According to PBEsol, a neutral Al vacancy (site 3 of 3) in GaAl3As2Sb2 (space group R3m) (32-atom cell, from the pure elements) (remark: doubtful) has a formation energy of 2.20 eV. According to HSE06, a neutral Si-on-Zn antisite defect (SiZn) in Zn2BaSi2 (space group I4/mmm, tetragonal) (25-atom supercell, elemental reference states) (remark: doubtful: it includes the strain energy of another functional's geometry) has a formation energy of 1.01 eV. At the PET-OMat-S (machine-learned potential) level, a neutral Si vacancy (site 3 of 3) in Ti4Si3Ge (space group P2/m) (32-atom cell, from the pure elements) shows a formation energy of 2.05 eV. According to SevenNet-0 (machine-learned potential), a neutral Sn-on-Mg antisite defect (SnMg) (next to 1 Ga, 10 Mg and 1 Sn) in SnGaMg14 (space group P-6m2, hexagonal) (32-atom supercell, elemental reference states) has a formation energy of -0.24 eV. According to PBEsol, a neutral Hf vacancy (VHf) in HfCoF6 (space group R-3, rhombohedral) (32-atom supercell, elemental reference states) (remark: doubtful) has a formation energy of 12.94 eV. According to PBEsol, a neutral Ir vacancy (VIr) (site 4 of 4) in Ir9CrNb2 (space group P4/mmm, tetragonal) (48-atom supercell, elemental reference states) has a formation energy of 3.22 eV. According to HSE06, a neutral C self-interstitial (C_i) in Ti4GeC2P (space group P-6m2, hexagonal) (32-atom supercell, elemental reference states) (remark: doubtful: it includes the strain energy of another functional's geometry) has a formation energy of 2.37 eV. At the r2SCAN level, a neutral Ge-on-Si antisite defect (GeSi) (site 1 of 4) in Sn3Si4Ge7 (space group Imm2, orthorhombic) (28-atom supercell, elemental reference states) shows a formation energy of -0.07 eV.